Q: What does PBEsol give for Mg3P2O8 (space group Cmce) (-1% biaxial strain in the (001) plane)?
A: The calculated smallest direct gap is 5.445 eV.

Task: estimate the PBEsol result for monoclinic KMgPO$_{4}$ (space group P2$_{1}$/c).
Answer: calculated smallest direct gap 4.743 eV

Q: What does HSE06 give for triclinic C$_{10}$H$_{8}$Br$_{2}$F$_{2}$N$_{2}$Pd (space group P$\bar{1}$)?
A: The calculated smallest direct gap is 3.788 eV.

Task: estimate the HSE06+D3(BJ) result for triclinic C$_{32}$H$_{30}$O$_{8}$S$_{2}$ (space group P$\bar{1}$) (under 0.5 GPa).
Answer: calculated smallest direct gap 1.209 eV and hole mass (harmonic mean over directions) 5.590 m_e

Q: What does r²SCANh give for SiHBr3 (space group P63) (at 8 GPa)?
A: The calculated smallest direct gap is 5.210 eV.

Task: estimate the HSE06 result for Ca4Bi3SbO14 (space group C2/m).
Answer: calculated smallest direct gap 2.105 eV

When unstrained CdS (hexagonal, P63mc) is measured, the band gap is 2.42 eV.
Q: What does WC+SOC give for rock-salt CdS (space group Fm$\bar{3}$m) ((111) biaxial strain, ε$_{∥}$ = +3.6%, ε$_{⊥}$ = 0) (remark: doubtful: the gap is so narrow that the bands may be crossed or inverted)?
A: The calculated smallest direct gap is 0.941 eV.

Measurements on unstrained Ag2ZnSiS4 (monoclinic, Pc) find a band gap of 3.28 eV (direct).
Task: estimate the HSE06 result for monoclinic Ag$_{2}$ZnSiS$_{4}$ (space group Pc) (+3% strain along the [010] axis, no transverse cell relaxation).
Answer: calculated smallest direct gap 3.008 eV, hole mass (harmonic mean over directions) 0.897 m_e, energy relative to the unstrained cell 5.144 meV/atom and uniaxial stress, positive in tension 2.612 GPa

Q: What does HSEsol give for orthorhombic TiSnO$_{4}$ (space group P2$_{1}$2$_{1}$2$_{1}$) (constrained to the TiVO$_{4}$ lattice)?
A: The calculated smallest direct gap is 4.654 eV.

Task: estimate the WC result for trigonal CsZnInCl$_{6}$ (space group P312).
Answer: calculated smallest direct gap 3.756 eV

Task: estimate the HSE06 result for trigonal ordered Pb$_{2}$ZnS$_{1.5}$Te$_{1.5}$ (space group P3m1) (under 3 GPa).
Answer: calculated smallest direct gap 1.255 eV and hole mass (harmonic mean over directions) 0.872 m_e

Task: estimate the HISS result for CSe2 (space group P42/mnm) (at 2 GPa).
Answer: calculated smallest direct gap 2.785 eV

Q: What does GW (G0W0 from HSE06) give for HgSnF6 (space group R-3) (on the lattice of HgVF6)?
A: The calculated smallest direct gap is 6.375 eV.

Task: estimate the LDA result for tetragonal Y$_{2}$SeO$_{6}$ (space group I$\bar{4}$2m) (-2% (110) biaxial strain).
Answer: calculated smallest direct gap 3.714 eV

Q: What does LDA give for orthorhombic CdSnO$_{2}$ (space group Imma)?
A: The calculated smallest direct gap is 0.921 eV.

Q: What does HSE06+D3 give for monoclinic I$_{2}$Br (space group C2) (ε_[100] = -1%, uniaxial) (remark: doubtful: it relaxed to a cell whose proportions differ from the given one's by over 8%)?
A: The calculated smallest direct gap is 2.550 eV, the hole mass (harmonic mean over directions) is 1.506 m_e, the energy relative to the unstrained cell is 0.145 meV/atom and the uniaxial stress, positive in tension is -0.043 GPa.